Crystal & Space group & System & Theory & Remark & Result \\
\hline
InO$_7$Si$_2$Y & C2, #5 & - & PBEsol & - & longitudinal sound velocity v$_l$ (polycrystalline) 7.072 km s⁻¹; polycrystalline transverse sound velocity 3.615 km s⁻¹; Debye characteristic temperature from elastic data 520.0 K \\
CoNiSi4 & R-3m & - & PBEsol & - & cell parameter a 3.768 Å; cell parameter along the c axis 18.50 Å; volumetric mass density 5.034 g/cc; avg. NN distance r$_{NN}$ 2.290 Å; shortest interatomic distance 2.276 Å \\
rhombohedral Hf2CoAuSn2 (11-20) surface & No. 160 & 8.8 Å thick & PBEsol & - & vacuum work function 4.38 eV \\
Sn2Pb3Ge3Te2Se6 & Cm & - & LDA & doubtful: it includes the strain energy of another functional's geometry & SnGe$_3$TeSe$_3$–SnPb$_3$TeSe$_3$ mixing energy (Pm endmembers as reference) 34.42 meV/atom \\